At the DFT-HSE06 level, a Zr–N defect pair (Zr(Al)–N(O)) in sapphire (alumina) (in its lowest form at each charge) (remark: not checked against measurements) shows a defect relaxation volume in charge state +1 at EF = E_VBM of 12.5 Å³ and a relaxation volume in charge state +1 with the Fermi level at the conduction band minimum of 20.7 Å³.

According to ωB97X-D3(BJ), gaseous AsCl2(OiPr)⁻ (doublet, anion of: dichloro(isopropoxy)arsine) has a Hirshfeld charge on As of 0.20 e, a least positive Hirshfeld partial charge among the chlorine atoms of -0.47 e, a highest net charge on an individual chlorine atom from Hirshfeld population analysis of -0.45 e, a sum of Hirshfeld atomic charges over the isopropoxido ligand of -0.28 e, a net Hirshfeld spin population at the As site of 0.79 and a Hirshfeld spin density on each chlorine atom of 0.06.

According to rev-vdW-DF2, the band of the torsion of OH bonded to Si (one mode per cell) at the reacting site before the step O-H* + O-MoOCl3* → (O)2MoOCl2* + HCl (earlier: MoOCl4 binds at O-H and loses Cl as HCl) on amorphous SiO₂ surface model (OH coverage = 4.1 nm⁻²) (1.5 nm² cell) (remark: such values missed their lab check in r2SCAN+rVV10; one small patch, and a learned potential made the glass; less sure, as it couples to atoms that were held) has a harmonic frequency ω of 542 1/cm.

At the RPBE on rescaled r2SCAN geometries level, I trapped at a vacancy of Ta in tantalum nitride in P6̄2m (the lowest of the inequivalent Ta sites) (remark: not checked against measurements; the small cell strains the interstitial, raising its energy; includes the vacancy's move to another kind of site) shows a log10 of the vacancy-to-host-atom ratio at which half of the iodine is trapped at 100 °C of -93.7, a log10 of the vacancy-to-host-atom ratio at which half of the iodine is trapped at 400 °C of -52.2 and a log10 of the vacancy-to-host-atom ratio at which half of the iodine is trapped at 800 °C of -32.9.

At the DFT-r2SCAN level, the As-H pair (As on Si's site and interstitial H) in NiSi in Pnma (MnP type structure, 96-site supercell, 3.77 Å apart, sharing 1 host neighbour, H beside 3 Ni and 2 Si) shows a change in relaxation volume upon pair formation of 0.1 Å³, a largest displacement among the host lattice atoms of 0.15 Å, a q_Bader(As) of -0.12 e, a shortest As-Ni interatomic distance of 2.29 Å, a distance of the arsenic atom from its nominal lattice position of 0.03 Å and a q_Bader(H) of -0.29 e.

According to DFT-r2SCAN, diffusion of the pair of substitutional B and a vacancy on Si sites along the Σ11 (113)[1-10] symmetric tilt grain boundary in fluorite CoSi2 (remark: not checked against measurements) has a defect segregation energy with respect to bulk CoSi₂ (negative = bound) of -2.30 eV.

At the HSE06 on r2SCAN geometries level, an O atom (bonded to 2 In and 1 Ga; to 3 In and 1 Ga without the defect; 2.15 Å from the defect) at an O vacancy (charge +2; the missing O was bonded to 2 In and 1 Ga; nearest metals Ga at 2.1 Å, In at 2.3 Å, In at 2.4 Å, In at 3.4 Å and In at 3.6 Å) in amorphous indium-gallium oxide (2:1 In:Ga) (remark: such values missed their lab check; a learned potential made the glass) shows a C_Q (e²qQ/h) of ¹⁷O of 5.50 MHz.

According to HSE06 (partly with r2SCAN force constants) + T-matrix, a Li-on-Mg substitution in magnesium oxide in Fm3̄m (charge -1) (remark: not checked against measurements; the defect's scattering is probably a little low; a charged defect's resonance can depend on the cell's size) has a first (lowest) phonon-scattering resonance frequency, from phase shifts, whether sharp or broad of 14 THz.

At the LAK on r2SCAN geometries level, a Ga atom (bonded to 4 O; 3.86 Å from the defect) at an O vacancy (charge +2; the missing O was bonded to 2 In and 1 Ga; nearest metals In at 2.3 Å, Ga at 2.7 Å, In at 2.8 Å, Ga at 3.1 Å and Ga at 3.3 Å) in amorphous In-Ga-Zn oxide (In:Ga:Zn = 1:4:1) (remark: such values missed their lab check; a learned potential made the glass) shows a C_Q(⁷¹Ga) of -14.0 MHz.

According to r2SCAN+rVV10, a C atom (in C2H6N; bonded to 3 H and N; C-N 1.43 Å) of reacted ZrCp(NMe2)3 (split into C9H17N2Zr (on Al and N) and C2H6N (on Al)) on pristine AlN (101̄0) facet (coverage 0.59 per nm²) (remark: other products may be lower) has a distance from C to its nearest bonded H neighbour of 1.10 Å, a d_max(C–H) of 1.15 Å and a height relative to the topmost heavy atom of the surface before adsorption of 2.2 Å.

According to rev-vdW-DF2, Ru(CH₂CHCHCH₂)(CO)₃ adsorbed on NH-precovered Ru(0001) with 7.5 NH per nm² (1.59 nm² cell) (remark: this method missed its lab check on clean surfaces; a ligand is bound by another atom than usual; the layer has a lower arrangement that the search missed; it binds differently on the clean surface) has an E_ads − E_ads(clean surface), positive if weaker of 1.41 eV.

According to RPBE//rev-vdW-DF2, the decomposition of *Al(CH₃)₃ to *Al(CH₃)₂ and *CH₃ on N(CH₃)₂-modified Mo(321) (N(CH₃)₂ coverage 3.6 nm⁻²) (1.11 nm² cell) (remark: the layer rearranges into a higher form than its reference, and a lower one may exist) has a transition-state energy referenced to the vapour-phase reactant of 1.86 eV.